Computed values

## tetragonal YMn8Fe4 [I4/mmm, No. 139], neutral iron-on-manganese antisite defect (FeMn) (14-fold site), 26-atom supercell, elemental reference states
PBEsol results
remark: doubtful: it relaxed to a cell whose proportions differ from the given one's by over 8%
defect formation energy: 0.14 eV

## rhombohedral Ge7C [R3m, No. 160], neutral germanium vacancy (VGe) (site 1 of 3), 32-atom supercell at -1.6% (111) epitaxial strain
PBEsol results
density of states within about 0.4 eV of the Fermi level: 0.280 states/eV per atom

## ScInMn2O6 [R3], Ge substituting for In, 1 in 4
HSE06 results
calculated gap between filled and empty levels: 1.048 eV
net spin moment of the cell: 33 μB
largest spin moment on one atom: 4.524 μB

## tetragonal Ca8As5S [I-4, No. 82]
SOGGA11 results
density of states within about 0.4 eV of the Fermi level: 0.505 states/eV per atom

## La2Pd3InSn4 [P-4m2], neutral In-on-Sn antisite (site 1 of 3), 30-atom cell, from the pure elements
HSE06 results
remark: doubtful: it includes the strain energy of another functional's geometry
defect formation energy: 0.04 eV

## trigonal Co3PtNi2 [P3m1, No. 156], (11-20) facet, 3.8 Å thick film
HSEsol results
remark: doubtful: the run may have ended in a false, metastable or unconverged electronic or spin state
density of states within about 0.2 eV of the Fermi level: 0.173 states/eV per atom
spin polarisation near the Fermi level: 56.14 %

## trigonal RhCoCu2Al6 [P3m1, No. 156], (11-20) facet, 6.1 Å thick film
HSE06 results
work function: 4.62 eV

## YAgAl4Ge2 [R-3m]
r2SCAN results
energy of formation: -0.32 eV/atom